DFT results

According to DFT (r2SCAN), K2Cu(SO4)Cl2 (Pnma) has a ΔEf of -1.68 eV atom⁻¹.
According to DFT (r2SCAN), CaRhIrP₂ (P3₂21, No. 154) has a phosphorus electric field gradient (Vzz) of -3.41 ×10²¹ V/m² and an asymmetry parameter η of the P EFG tensor of 0.45.
At the DFT (r2SCAN) level, Zr4RhIr (I422) shows a shear elastic modulus of 23.4 GPa, a Young's modulus of elasticity of 66.2 GPa, a Poisson's ratio of 0.42, a ρ of 9.06 g/cm3, a modulus of hydrostatic compression of 129 GPa and a universal anisotropy index A^U of 4.2.
According to r²SCAN+rVV10, CsCl-type KCl has a distance to the convex hull of 30 meV/atom, a cohesive energy Ec of 3.38 eV atom⁻¹ and a ρ of 2.38 g/cm3. When KCl (Fm-3m) is measured, the cohesive energy is 656 kJ/mol (heats of formation). When KCl (sylvite, Fm-3m) is measured, the density is 2 g/cm³ (specific gravity).